- the first transition state in the aqueous cleavage of the Si-N bond of Si(NH2)3-NHSi(OH)3 (a cluster model of silicon nitride) by OH⁻, 3 further explicit waters, etchant at 1 mol/L, associative path; at this point: Si-O forms and H transfer: B3LYP-D4/C-PCM Si–N distance to the leaving group 1.750 Å, imaginary-mode frequency ν_i (magnitude) 491 cm^-1, length of the forming Si–O bond 2.098 Å, entering group–reaction centre–leaving group angle 87 °
- the third transition state in the aqueous cleavage of the Si-N bond of Si(NH2)3-N(SiH3)2 (a cluster model of silicon nitride) by water (helped by H3PO4), 3 further explicit waters, etchant at 1 mol/L, associative path; at this point: H transfer: B3LYP-D4/C-PCM Si–N distance to the leaving group 1.745 Å, imaginary-mode frequency ν_i (magnitude) 954 cm^-1
- fourth intermediate in the aqueous cleavage of the Si-N bond of Si(NH2)3-NHSi(OH)3 (a cluster model of silicon nitride) by OH⁻, 3 further explicit waters, etchant at 1 mol/L, associative path; at this point: adduct: B3LYP-D4/C-PCM Si–N distance to the leaving group 2.025 Å, new Si–O bond length 1.615 Å, angle between the newly formed bond and the leaving-group bond 93 °
- the fourth intermediate in the aqueous cleavage of the Si-N bond of Si(NH2)F2-NHSiH3 (a cluster model of silicon nitride) by acid hydrolysis with H3O⁺, 3 further explicit waters, etchant at 1 mol/L, associative path; at this point: adduct: B3LYP-D4/C-PCM Si–N distance to the leaving group 1.947 Å